First-principles data

a free-standing (001) film of 6 cation layers cut from polar orthorhombic (Pca21) Hf0.5Zr0.5O2, polar axis c, Hf and Zr in alternate planes, 1×2 cell, with 2 × (OH⁻ added on the positive face and H⁺ added on the negative face), doped with 2 Sc for Hf and 1 O vacancy per 53 Å² cell, dopants in the outermost cation layer at the polarization's positive face | r2SCAN+rVV10 (remark: not checked against measurements; includes a lasting rearrangement of the host) | mean effective coordination number (ECoN) of Sc: 4.8 | ⟨d$_{bond}$⟩ of Sc: 2.067 Å | average q$_{Bader}$(Sc): 2.09 e | Sc–Sc nearest-neighbour separation: 3.63 Å | shortest Sc–V_O distance: 2.26 Å | average change in bond vectors far from the dopants: 0.01 Å